Calculated properties

Cr3Mn3Ni16Si7 (R3m)
functional: DFT (r2SCAN)
net spin moment: 0.32 μB per atom

monoclinic NaYO2 (sodium yttrium oxide) (C2/c, monoclinic)
functional: hybrid DFT (HSE06)
theoretical smallest valence-to-conduction band separation at the same k-point: 5.93 eV
theoretical fundamental gap including spin–orbit effects: 5.90 eV
mass per unit volume: 4.40 g/cm3
formation energy with respect to competing phases: -116 meV/atom

cubic Y6CaS8 (Fm-3m, cubic)
functional: the RPA on formation and cohesion (on r2SCAN's orbitals)
atomisation energy per atom within the random phase approximation (RPA): 5.59 eV per atom
RPA energy of formation ΔEf: -2.32 eV per atom

Y12Ni6Pb (Im-3), (321) surface, no spin
functional: DFT (PBEsol)
workfunction: 3.29 eV

orthorhombic MnPbSrS4 (Fdd2, orthorhombic)
functional: r2SCAN+rVV10
G: 19 GPa
E: 48 GPa

triclinic Zn3(AsO4)2·4H2O(011) surface (P-1, triclinic)
functional: r2SCAN+rVV10
E_surf: 0.60 J m-2

orthorhombic La5AsS4 (Immm, orthorhombic)
functional: DFT (r2SCAN)
net spin moment: 0.00 μB per atom

Mg3SiO4F2 (Pnma)
functional: r2SCAN+rVV10
net spin moment: 0.00 μB per atom

tetragonal ZnY4Se3 (I4/mmm, tetragonal)
functional: DFT (r2SCAN)
enthalpy of formation: -1.64 eV per atom

cobaltite (cobalt sulfarsenide)
functional: DFT (r2SCAN)
enthalpy of formation: -0.48 eV per atom

tetragonal HgTl2GeTe4 (I-42m, tetragonal)
functional: r2SCAN+rVV10
incompressibility: 27 GPa

tetragonal CuZrSiAs (P4/nmm, tetragonal)
functional: DFT (r2SCAN)
G: 83 GPa
E: 205 GPa

cubic YSrBaSbO6 (F-43m, cubic)
functional: DFT (r2SCAN)
net spin moment: 0.00 μB per atom

monoclinic Be2Ge2AsP3 (C2, monoclinic)
functional: AFQMC on the volume (with the RPA's size correction)
AFQMC bulk modulus: 93.9 GPa
AFQMC equilibrium volume: 17.86 A^3/atom
relative change in cell volume on going from DFT to auxiliary-field QMC: -0.9 %

SrIr2P2 (P3221)
functional: hybrid DFT (HSE06)
theoretical smallest valence-to-conduction band separation at the same k-point: 0.62 eV

tetragonal Cu3AsTe4 (I-42m, tetragonal)
functional: r2SCAN+rVV10
net spin moment: 0.00 μB per atom